First-principles data

| formula | space group | system | functional | remark | result |
|---|---|---|---|---|---|
| CdSnGe2N4 | No. 8 | - | vdW-DF | doubtful: the gap is so narrow that the bands may be inverted | direction-averaged hole mass m_h (harmonic mean) 0.855 m_0 |
| InGaSe2 | P3m1 | +1.5% biaxial strain in the (0001) plane, other dimensions held | PBE+D3(BJ) | doubtful: the gap is so narrow that the bands may be inverted | direction-averaged hole mass m_h (harmonic mean) 0.104 m_0 |
| HfZrSe4 | - | sheet, +3% uniaxial strain along a shortest lattice vector | GGA-PBEsol | - | direction-averaged hole mass m_h (harmonic mean) 0.158 m_0; total energy per atom referenced to zero strain 7.118 meV/atom; uniaxial stress (tension positive) 1.913 N/m |
| WSn2SiO8 | No. 160 | - | r²SCAN | - | direction-averaged hole mass m_h (harmonic mean) 3.270 m_0 |
| MoWS2Se2 | No. 187 | -0.5% [1-100] uniaxial strain | PBE+D3(BJ) | - | direction-averaged hole mass m_h (harmonic mean) 0.760 m_0; total energy per atom referenced to zero strain 0.350 meV/atom; σ (uniaxial, tension positive) -1.054 GPa |
| HfZr2O6 | No. 164 | - | GGA-PBE | - | direction-averaged hole mass m_h (harmonic mean) 0.716 m_0 |
| CrWO6 | No. 11 | biaxial ε_∥ = +2%, (001) plane | LDA | - | direction-averaged hole mass m_h (harmonic mean) 1.825 m_0 |
| SnMg2GeO4 | No. 8 | -2% [100] uniaxial strain | LDA | doubtful | direction-averaged hole mass m_h (harmonic mean) 0.651 m_0 |
| PtZrS4 | No. 10 | (100) biaxial strain, ε_∥ = -4.5%, ε_⊥ = 0 | PBE+D3(BJ) | doubtful: the gap is so narrow that the bands may be inverted | direction-averaged hole mass m_h (harmonic mean) 0.459 m_0 |
| rock-salt silver monochloride | - | [001]–[110] shear strain: +4.5% | r2SCAN+rVV10 | doubtful | direction-averaged hole mass m_h (harmonic mean) 0.676 m_0 |
| SnHfPb2O6 | No. 123 | in the unit cell of Pb2TiSnO6 | GGA-PBEsol | - | direction-averaged hole mass m_h (harmonic mean) 0.449 m_0 |
| CSi3O8 | No. 143 | - | revPBE | - | direction-averaged hole mass m_h (harmonic mean) 1.743 m_0 |